DFT results

## gas-phase reaction WCl2F3 + HF → WClF4 + HCl
ωB97M-V//ωB97X-D3(BJ) results
Eckart transmission coefficient for the highest-energy transition state at 100 °C: 1
Eckart transmission coefficient for the highest-energy transition state at 200 °C: 1
Eckart transmission coefficient for the highest-energy transition state at 300 °C: 1
Eckart transmission coefficient for the highest-energy transition state at 400 °C: 1

## (-111)-oriented monoclinic HfO2 with a hydroxylated surface holding 2.3 terminal OH, 2.3 bridged OH and 2.3 H2O per square nanometre, surface O atom (bonded to H and Hf, and to Mo of the adsorbate; accepting an H bond from O; level with the adsorbate-free surface's top heavy atom) beside intact adsorbed MoO2Cl2, coverage 0.76 per nm²
r²SCAN on r²SCAN+rVV10 geometries results
remark: a bond of the surface opens
Bader charge on O in the ground state: -1.30 e
q_Bader(O) with the core hole (hole charge included): -1.00 e